DFT results

| compound | symmetry | system | theory | result |
|---|---|---|---|---|
| MgBeSe2 | I-42d | - | PET-OMat-S (machine-learned potential) | elastic constant C44 38.26 GPa; Poisson's ratio (Hill average) 0.288; longitudinal speed of sound in a polycrystal 5.080 km/s; transverse speed of sound in a polycrystal 2.772 km/s; elastic Debye temperature 330.0 K |
| TaZr5Ge4 | P4/m | under biaxial strain of +2% in the (001) plane | r2SCAN | lattice constant a 7.225 Å; lattice constant c 3.701 Å; density 7.972 g/cm³; mean distance to the nearest neighbour 2.730 Å; shortest distance from Zr to its first shell of neighbours 2.745 Å; longest distance from Zr to its first shell of neighbours 2.905 Å |